Simulation summary

* SiPdGe in P4/nmm: DFT-PBEsol density of states within about 0.2 eV of the Fermi energy 0.470 states/eV per atom
* PtRuNa4Sb4 in C2/m, [010] axis strained by +2.25%, remaining dimensions unchanged: BLYP density of states within about 0.2 eV of the Fermi energy 0.475 states/eV per atom